Relaxed structures from a DFT study of SiH3CH3 adsorbed on Si-terminated tetragonal WSi2(112) precovered with 16.9 F per nm²

They can include metastable forms and reference structures, such as a clean host or a free molecule. Learned potentials proposed many of the starting structures, and made any amorphous part.

A slab (CF21H6Si61W24), relaxed in rev-vdW-DF2 with the first 48 atoms held:
113
Lattice="12.8777 0 0 -3.2607 9.6582 0 0 0 27.5" pbc="T T F"
Si 3.079 3.092 6
Si 9.518 3.092 6
Si -0.154 6.311 6
Si 6.285 6.311 6
Si 3.051 9.531 6
Si 9.49 9.531 6
Si 5.51 2.3 6.67
Si 11.949 2.3 6.67
Si 2.276 5.519 6.67
Si 8.715 5.519 6.67
Si -0.957 8.739 6.67
Si 5.482 8.739 6.67
W 1.479 1.485 7.322
W 7.918 1.485 7.322
W 4.685 4.705 7.322
W 11.124 4.705 7.322
W 1.451 7.924 7.322
W 7.89 7.924 7.322
Si 3.887 0.671 7.973
Si 10.326 0.671 7.973
Si 0.654 3.89 7.973
Si 7.093 3.89 7.973
Si 3.86 7.109 7.973
Si 10.299 7.109 7.973
Si 3.085 3.098 8.643
Si 9.524 3.098 8.643
Si -0.148 6.317 8.643
Si 6.29 6.317 8.643
Si 3.057 9.537 8.643
Si 9.496 9.537 8.643
W 5.493 2.283 9.294
W 11.932 2.283 9.294
W 2.26 5.503 9.294
W 8.699 5.503 9.294
W -0.973 8.722 9.294
W 5.465 8.722 9.294
Si 1.462 1.468 9.946
Si 7.901 1.468 9.946
Si 4.668 4.688 9.946
Si 11.107 4.688 9.946
Si 1.435 7.907 9.946
Si 7.874 7.907 9.946
Si 3.893 0.676 10.616
Si 10.332 0.676 10.616
Si 0.66 3.896 10.616
Si 7.099 3.896 10.616
Si 3.866 7.115 10.616
Si 10.304 7.115 10.616
W 9.504 3.078 11.232
W -0.162 6.296 11.239
W 6.263 6.303 11.216
W 3.037 9.519 11.234
W 9.468 9.51 11.237
W 3.068 3.08 11.251
Si 5.413 8.745 11.903
Si 8.725 5.434 12.042
Si -1.031 8.676 11.969
Si 11.883 2.248 12.065
Si 5.455 2.257 12.078
Si 2.241 5.469 12.053
Si 1.452 1.486 12.452
Si 7.912 1.51 12.476
Si 4.712 4.731 12.538
Si 11.158 4.711 12.509
Si 1.453 7.926 12.469
Si 7.869 7.873 12.585
W 3.858 0.641 13.247
W 10.288 0.65 13.217
W 10.318 7.128 13.217
W 3.867 7.204 13.161
W 0.714 3.898 13.261
W 7.145 3.926 13.259
Si 6.187 6.256 13.733
Si -0.635 5.828 14.368
Si 2.506 8.922 14.422
Si 2.434 2.277 14.452
Si 8.864 2.423 14.473
Si 5.683 8.614 14.514
Si 8.975 8.989 14.467
Si -0.851 8.601 14.62
F 3.056 6.273 15.022
F 0.413 7.102 14.967
F 0.371 0.537 15.056
Si 5.1 1.673 15.092
Si 11.324 1.902 15.072
F -0.255 2.954 15.053
F 5.932 3.124 15.058
F 10.287 3.397 15.109
Si 2.151 4.865 15.079
F 9.342 6.112 15.075
F 6.614 0.769 15.161
F 3.574 3.972 15.25
Si 8.024 5.154 15.416
F -1.106 5.396 15.849
F 8.486 8.424 15.899
F 2.206 8.482 15.949
F 8.486 1.972 15.975
F 2.071 2.099 16.009
F 6.962 6.155 16.129
F 5.473 8.567 16.103
F -1.032 8.741 16.206
F 4.732 1.649 16.631
F 11.281 1.574 16.618
F 1.622 4.953 16.572
F 8.528 4.409 16.727
H 4.661 5.214 17.268
H 4.03 8.016 18.316
H 2.511 7.09 18.383
Si 4.48 5.599 18.703
C 3.509 7.198 18.832
H 5.841 5.738 19.3
H 3.768 4.475 19.379
H 3.378 7.486 19.885

A slab (CF21H6Si61W24), relaxed in rev-vdW-DF2 with the first 48 atoms held:
113
Lattice="12.8777 0 0 -3.2607 9.6582 0 0 0 27.5" pbc="T T F"
Si 3.079 3.092 6
Si 9.518 3.092 6
Si -0.154 6.311 6
Si 6.285 6.311 6
Si 3.051 9.531 6
Si 9.49 9.531 6
Si 5.51 2.3 6.67
Si 11.949 2.3 6.67
Si 2.276 5.519 6.67
Si 8.715 5.519 6.67
Si -0.957 8.739 6.67
Si 5.482 8.739 6.67
W 1.479 1.485 7.322
W 7.918 1.485 7.322
W 4.685 4.705 7.322
W 11.124 4.705 7.322
W 1.451 7.924 7.322
W 7.89 7.924 7.322
Si 3.887 0.671 7.973
Si 10.326 0.671 7.973
Si 0.654 3.89 7.973
Si 7.093 3.89 7.973
Si 3.86 7.109 7.973
Si 10.299 7.109 7.973
Si 3.085 3.098 8.643
Si 9.524 3.098 8.643
Si -0.148 6.317 8.643
Si 6.29 6.317 8.643
Si 3.057 9.537 8.643
Si 9.496 9.537 8.643
W 5.493 2.283 9.294
W 11.932 2.283 9.294
W 2.26 5.503 9.294
W 8.699 5.503 9.294
W -0.973 8.722 9.294
W 5.465 8.722 9.294
Si 1.462 1.468 9.946
Si 7.901 1.468 9.946
Si 4.668 4.688 9.946
Si 11.107 4.688 9.946
Si 1.435 7.907 9.946
Si 7.874 7.907 9.946
Si 3.893 0.676 10.616
Si 10.332 0.676 10.616
Si 0.66 3.896 10.616
Si 7.099 3.896 10.616
Si 3.866 7.115 10.616
Si 10.304 7.115 10.616
W 9.507 3.074 11.227
W -0.164 6.3 11.241
W 6.26 6.305 11.22
W 3.039 9.519 11.242
W 9.469 9.506 11.244
W 3.063 3.079 11.26
Si 5.413 8.752 11.897
Si 8.728 5.423 12.038
Si 2.233 5.472 12.047
Si -1.029 8.678 11.96
Si 5.464 2.249 12.069
Si 11.88 2.249 12.061
Si 1.438 1.48 12.456
Si 7.926 1.53 12.51
Si 4.697 4.716 12.529
Si 11.156 4.71 12.514
Si 1.451 7.928 12.47
Si 7.855 7.86 12.537
W 3.858 0.645 13.246
W 10.3 0.633 13.224
W 7.126 3.929 13.244
W 10.315 7.136 13.219
W 3.869 7.219 13.172
W 0.703 3.909 13.268
Si 6.133 6.214 13.741
Si 2.426 2.288 14.432
Si -0.647 5.832 14.384
Si 2.501 8.945 14.421
Si 8.905 8.875 14.45
Si 8.984 2.49 14.471
Si 5.598 8.684 14.508
Si -0.833 8.593 14.6
F 10.148 3.621 14.895
F 5.926 3.142 15.046
F 3.012 6.293 15.008
F 0.374 7.152 15.011
Si 5.101 1.692 15.086
Si 11.537 1.667 15.096
F -0.335 3.003 15.053
Si 2.141 4.866 15.099
F 9.334 6.13 15.071
F 6.618 0.802 15.165
F 0.138 0.651 15.253
F 3.571 4.013 15.317
Si 8.04 5.129 15.387
F 8.535 2.028 15.946
F -1.122 5.422 15.867
F 8.441 8.37 15.916
F 2.047 2.098 15.987
F 6.929 6.165 16.017
F 2.214 8.505 15.951
F 5.435 8.611 16.1
F -1.131 8.814 16.161
F 4.717 1.662 16.621
F 11.171 1.67 16.635
F 1.582 4.967 16.579
F 8.484 4.464 16.759
H 4.213 6.205 17.417
H 5.568 4.248 17.806
Si 4.92 5.419 18.474
H 6.914 6.896 18.632
C 6.188 6.487 19.347
H 3.894 4.896 19.424
H 5.699 7.331 19.855
H 6.737 5.906 20.102

A slab (CF21H6Si61W24), relaxed in rev-vdW-DF2 with the first 48 atoms held:
113
Lattice="12.8777 0 0 -3.2607 9.6582 0 0 0 27.5" pbc="T T F"
Si 3.079 3.092 6
Si 9.518 3.092 6
Si -0.154 6.311 6
Si 6.285 6.311 6
Si 3.051 9.531 6
Si 9.49 9.531 6
Si 5.51 2.3 6.67
Si 11.949 2.3 6.67
Si 2.276 5.519 6.67
Si 8.715 5.519 6.67
Si -0.957 8.739 6.67
Si 5.482 8.739 6.67
W 1.479 1.485 7.322
W 7.918 1.485 7.322
W 4.685 4.705 7.322
W 11.124 4.705 7.322
W 1.451 7.924 7.322
W 7.89 7.924 7.322
Si 3.887 0.671 7.973
Si 10.326 0.671 7.973
Si 0.654 3.89 7.973
Si 7.093 3.89 7.973
Si 3.86 7.109 7.973
Si 10.299 7.109 7.973
Si 3.085 3.098 8.643
Si 9.524 3.098 8.643
Si -0.148 6.317 8.643
Si 6.29 6.317 8.643
Si 3.057 9.537 8.643
Si 9.496 9.537 8.643
W 5.493 2.283 9.294
W 11.932 2.283 9.294
W 2.26 5.503 9.294
W 8.699 5.503 9.294
W -0.973 8.722 9.294
W 5.465 8.722 9.294
Si 1.462 1.468 9.946
Si 7.901 1.468 9.946
Si 4.668 4.688 9.946
Si 11.107 4.688 9.946
Si 1.435 7.907 9.946
Si 7.874 7.907 9.946
Si 3.893 0.676 10.616
Si 10.332 0.676 10.616
Si 0.66 3.896 10.616
Si 7.099 3.896 10.616
Si 3.866 7.115 10.616
Si 10.304 7.115 10.616
W 9.505 3.071 11.237
W -0.164 6.299 11.245
W 3.037 9.516 11.24
W 9.47 9.508 11.245
W 3.054 3.074 11.257
W 6.272 6.31 11.285
Si 5.419 8.74 11.891
Si 5.452 2.227 12.045
Si 8.727 5.427 12.042
Si 2.224 5.469 12.046
Si -1.023 8.682 11.952
Si 11.875 2.249 12.053
Si 1.432 1.478 12.459
Si 7.91 1.514 12.503
Si 4.651 4.662 12.494
Si 11.15 4.708 12.515
Si 1.452 7.926 12.465
Si 7.891 7.901 12.493
W 3.854 0.642 13.249
W 10.293 0.633 13.242
W 7.11 3.898 13.217
W 10.325 7.148 13.213
W 3.886 7.221 13.191
W 0.693 3.907 13.266
Si 5.983 6.07 13.823
Si 2.422 2.293 14.433
Si -0.636 5.84 14.367
Si 2.471 8.939 14.42
Si 8.913 8.877 14.433
Si 8.983 2.49 14.465
Si 5.458 8.804 14.493
Si -0.837 8.601 14.597
F 5.933 3.133 15.028
F 10.054 3.699 14.967
F 2.992 6.29 15.028
F 0.379 7.155 15.003
Si 11.545 1.643 15.106
Si 5.095 1.691 15.088
F -0.386 3.018 15.051
Si 2.121 4.864 15.092
Si 8.119 5.123 15.148
F 9.41 6.149 15.086
F 0.152 0.68 15.244
F 6.6 0.806 15.203
F 3.554 3.993 15.274
F 6.95 6.484 15.375
F -1.102 5.432 15.857
F 8.508 8.399 15.929
F 2.044 2.103 15.99
F 8.498 2.095 15.954
F 2.199 8.502 15.953
F 5.358 8.704 16.094
F -1.134 8.809 16.16
F 4.702 1.701 16.623
F 11.161 1.654 16.642
F 1.596 4.943 16.587
F 8.093 4.694 16.67
H 5.013 5.476 16.916
H 3.707 7.027 18.214
H 6.724 7.67 18.19
Si 4.833 6.051 18.292
H 7.24 6.125 18.913
C 6.423 6.859 18.867
H 4.437 4.92 19.181
H 6.294 7.287 19.871

A slab (CF21H6Si61W24), relaxed in rev-vdW-DF2 with the first 48 atoms held:
113
Lattice="12.8777 0 0 -3.2607 9.6582 0 0 0 27.5" pbc="T T F"
Si 3.079 3.092 6
Si 9.518 3.092 6
Si -0.154 6.311 6
Si 6.285 6.311 6
Si 3.051 9.531 6
Si 9.49 9.531 6
Si 5.51 2.3 6.67
Si 11.949 2.3 6.67
Si 2.276 5.519 6.67
Si 8.715 5.519 6.67
Si -0.957 8.739 6.67
Si 5.482 8.739 6.67
W 1.479 1.485 7.322
W 7.918 1.485 7.322
W 4.685 4.705 7.322
W 11.124 4.705 7.322
W 1.451 7.924 7.322
W 7.89 7.924 7.322
Si 3.887 0.671 7.973
Si 10.326 0.671 7.973
Si 0.654 3.89 7.973
Si 7.093 3.89 7.973
Si 3.86 7.109 7.973
Si 10.299 7.109 7.973
Si 3.085 3.098 8.643
Si 9.524 3.098 8.643
Si -0.148 6.317 8.643
Si 6.29 6.317 8.643
Si 3.057 9.537 8.643
Si 9.496 9.537 8.643
W 5.493 2.283 9.294
W 11.932 2.283 9.294
W 2.26 5.503 9.294
W 8.699 5.503 9.294
W -0.973 8.722 9.294
W 5.465 8.722 9.294
Si 1.462 1.468 9.946
Si 7.901 1.468 9.946
Si 4.668 4.688 9.946
Si 11.107 4.688 9.946
Si 1.435 7.907 9.946
Si 7.874 7.907 9.946
Si 3.893 0.676 10.616
Si 10.332 0.676 10.616
Si 0.66 3.896 10.616
Si 7.099 3.896 10.616
Si 3.866 7.115 10.616
Si 10.304 7.115 10.616
W 9.505 3.072 11.237
W -0.164 6.299 11.245
W 3.036 9.517 11.24
W 9.47 9.508 11.245
W 3.054 3.074 11.257
W 6.272 6.31 11.286
Si 5.419 8.74 11.892
Si 5.452 2.227 12.045
Si 8.726 5.427 12.043
Si 2.225 5.469 12.046
Si -1.023 8.682 11.952
Si 11.874 2.249 12.053
Si 1.431 1.478 12.457
Si 7.91 1.514 12.504
Si 4.65 4.662 12.494
Si 11.151 4.708 12.515
Si 1.452 7.925 12.464
Si 7.892 7.902 12.493
W 3.854 0.642 13.248
W 10.293 0.633 13.243
W 7.11 3.898 13.216
W 10.326 7.148 13.213
W 3.886 7.221 13.191
W 0.693 3.906 13.265
Si 5.983 6.07 13.824
Si 2.419 2.29 14.432
Si -0.635 5.84 14.367
Si 2.472 8.942 14.414
Si 8.915 8.877 14.434
Si 8.983 2.491 14.467
Si 5.459 8.804 14.497
Si -0.837 8.601 14.596
F 5.932 3.134 15.028
F 10.053 3.699 14.969
F 2.987 6.293 15.029
F 0.381 7.155 15.002
Si 11.545 1.643 15.107
Si 5.094 1.692 15.087
F -0.386 3.018 15.05
Si 2.122 4.863 15.089
Si 8.12 5.126 15.146
F 9.414 6.148 15.086
F 0.154 0.682 15.242
F 6.601 0.807 15.2
F 3.557 3.998 15.278
F 6.958 6.496 15.36
F -1.099 5.432 15.857
F 8.514 8.4 15.93
F 2.046 2.105 15.991
F 8.496 2.095 15.955
F 2.2 8.505 15.95
F 5.355 8.704 16.097
F -1.131 8.81 16.16
F 4.703 1.698 16.622
F 11.162 1.655 16.643
F 1.595 4.942 16.585
F 8.081 4.699 16.667
H 4.934 5.606 16.848
H 3.623 8.012 18.22
Si 5.006 5.949 18.308
H 6.325 6.609 18.535
H 2.614 6.587 18.567
C 3.58 7.067 18.779
H 4.97 4.657 19.055
H 3.616 7.302 19.852

A slab (CF21H6Si61W24), relaxed in rev-vdW-DF2 with the first 48 atoms held:
113
Lattice="12.8777 0 0 -3.2607 9.6582 0 0 0 27.5" pbc="T T F"
Si 3.079 3.092 6
Si 9.518 3.092 6
Si -0.154 6.311 6
Si 6.285 6.311 6
Si 3.051 9.531 6
Si 9.49 9.531 6
Si 5.51 2.3 6.67
Si 11.949 2.3 6.67
Si 2.276 5.519 6.67
Si 8.715 5.519 6.67
Si -0.957 8.739 6.67
Si 5.482 8.739 6.67
W 1.479 1.485 7.322
W 7.918 1.485 7.322
W 4.685 4.705 7.322
W 11.124 4.705 7.322
W 1.451 7.924 7.322
W 7.89 7.924 7.322
Si 3.887 0.671 7.973
Si 10.326 0.671 7.973
Si 0.654 3.89 7.973
Si 7.093 3.89 7.973
Si 3.86 7.109 7.973
Si 10.299 7.109 7.973
Si 3.085 3.098 8.643
Si 9.524 3.098 8.643
Si -0.148 6.317 8.643
Si 6.29 6.317 8.643
Si 3.057 9.537 8.643
Si 9.496 9.537 8.643
W 5.493 2.283 9.294
W 11.932 2.283 9.294
W 2.26 5.503 9.294
W 8.699 5.503 9.294
W -0.973 8.722 9.294
W 5.465 8.722 9.294
Si 1.462 1.468 9.946
Si 7.901 1.468 9.946
Si 4.668 4.688 9.946
Si 11.107 4.688 9.946
Si 1.435 7.907 9.946
Si 7.874 7.907 9.946
Si 3.893 0.676 10.616
Si 10.332 0.676 10.616
Si 0.66 3.896 10.616
Si 7.099 3.896 10.616
Si 3.866 7.115 10.616
Si 10.304 7.115 10.616
W 9.502 3.069 11.248
W -0.165 6.298 11.247
W 3.032 9.518 11.234
W 9.469 9.512 11.242
W 3.053 3.075 11.256
W 6.279 6.306 11.298
Si -1.019 8.687 11.947
Si 5.419 8.727 11.905
Si 5.436 2.236 12.045
Si 8.724 5.431 12.043
Si 11.875 2.245 12.05
Si 2.233 5.463 12.054
Si 1.431 1.482 12.459
Si 7.879 1.493 12.463
Si 4.658 4.676 12.512
Si 11.149 4.709 12.511
Si 1.455 7.923 12.462
Si 7.901 7.909 12.481
W 3.848 0.647 13.245
W 7.124 3.886 13.223
W 3.889 7.204 13.184
W 10.326 7.162 13.207
W 10.288 0.635 13.256
W 0.687 3.909 13.262
Si 6.032 6.064 13.876
Si -0.627 5.862 14.343
Si 2.415 2.297 14.438
Si 2.476 8.935 14.403
Si 8.908 8.872 14.439
Si 8.895 2.324 14.462
Si 5.482 8.739 14.544
Si -0.838 8.615 14.593
F -0.467 3.054 15.041
F 5.93 3.138 15.03
F 2.99 6.288 15.036
F 0.386 7.168 14.992
Si 11.554 1.625 15.107
Si 5.09 1.695 15.084
Si 2.114 4.868 15.085
Si 8.461 4.861 15.075
F 9.389 6.23 15.068
F 0.165 0.725 15.241
F 6.594 0.81 15.188
F 9.89 3.872 15.185
F 6.777 6.841 15.168
F 3.543 3.988 15.268
F -1.1 5.464 15.838
F 2.202 8.508 15.942
F 2.043 2.114 15.998
F 8.48 2.068 16.002
F 8.551 8.44 15.955
F 5.274 8.802 16.133
F -1.135 8.815 16.157
F 4.7 1.696 16.619
F 11.139 1.658 16.636
F 7.97 4.825 16.58
F 1.584 4.939 16.581
H 5.005 5.635 16.72
Si 5.102 5.915 18.192
H 3.578 7.878 18.21
H 6.383 6.645 18.42
H 2.684 6.378 18.56
C 3.622 6.92 18.747
H 5.159 4.59 18.878
H 3.685 7.132 19.823

A slab (F21Si60W24), relaxed in rev-vdW-DF2 with the first 48 atoms held:
105
Lattice="12.8777 0 0 -3.2607 9.6582 0 0 0 27.5" pbc="T T F"
Si 3.079 3.092 6
Si 9.518 3.092 6
Si -0.154 6.311 6
Si 6.285 6.311 6
Si 3.051 9.531 6
Si 9.49 9.531 6
Si 5.51 2.3 6.67
Si 11.949 2.3 6.67
Si 2.276 5.519 6.67
Si 8.715 5.519 6.67
Si -0.957 8.739 6.67
Si 5.482 8.739 6.67
W 1.479 1.485 7.322
W 7.918 1.485 7.322
W 4.685 4.705 7.322
W 11.124 4.705 7.322
W 1.451 7.924 7.322
W 7.89 7.924 7.322
Si 3.887 0.671 7.973
Si 10.326 0.671 7.973
Si 0.654 3.89 7.973
Si 7.093 3.89 7.973
Si 3.86 7.109 7.973
Si 10.299 7.109 7.973
Si 3.085 3.098 8.643
Si 9.524 3.098 8.643
Si -0.148 6.317 8.643
Si 6.29 6.317 8.643
Si 3.057 9.537 8.643
Si 9.496 9.537 8.643
W 5.493 2.283 9.294
W 11.932 2.283 9.294
W 2.26 5.503 9.294
W 8.699 5.503 9.294
W -0.973 8.722 9.294
W 5.465 8.722 9.294
Si 1.462 1.468 9.946
Si 7.901 1.468 9.946
Si 4.668 4.688 9.946
Si 11.107 4.688 9.946
Si 1.435 7.907 9.946
Si 7.874 7.907 9.946
Si 3.893 0.676 10.616
Si 10.332 0.676 10.616
Si 0.66 3.896 10.616
Si 7.099 3.896 10.616
Si 3.866 7.115 10.616
Si 10.304 7.115 10.616
W 9.504 3.069 11.246
W -0.165 6.299 11.247
W 3.032 9.519 11.232
W 9.468 9.51 11.244
W 3.054 3.076 11.258
W 6.279 6.307 11.297
Si -1.02 8.685 11.949
Si 5.419 8.73 11.899
Si 5.436 2.238 12.044
Si 8.726 5.429 12.042
Si 11.876 2.248 12.051
Si 2.235 5.466 12.055
Si 1.428 1.48 12.456
Si 7.878 1.496 12.462
Si 4.661 4.68 12.519
Si 11.153 4.708 12.512
Si 1.456 7.926 12.463
Si 7.895 7.902 12.487
W 3.846 0.647 13.245
W 7.126 3.884 13.219
W 3.889 7.211 13.182
W 10.325 7.159 13.209
W 10.288 0.636 13.252
W 0.697 3.91 13.268
Si 6.033 6.067 13.882
Si -0.626 5.857 14.348
Si 2.401 2.283 14.435
Si 2.471 8.94 14.408
Si 8.894 8.865 14.437
Si 8.901 2.331 14.456
Si 5.463 8.76 14.529
Si -0.837 8.61 14.595
F -0.458 3.044 15.046
F 5.929 3.144 15.028
F 3.002 6.301 15.04
F 0.383 7.169 14.993
Si 11.552 1.622 15.113
Si 5.084 1.703 15.082
Si 2.137 4.869 15.108
Si 8.451 4.858 15.085
F 9.377 6.227 15.074
F 6.587 0.816 15.186
F 9.892 3.868 15.164
F 0.149 0.704 15.271
F 3.568 4.028 15.339
F 6.668 6.687 15.296
F -1.107 5.46 15.839
F 8.492 8.412 15.935
F 2.197 8.513 15.944
F 2.038 2.114 15.998
F 8.482 2.067 15.992
F 5.271 8.813 16.117
F -1.138 8.814 16.157
F 4.694 1.701 16.617
F 11.124 1.664 16.637
F 7.992 4.786 16.597
F 1.567 4.967 16.584
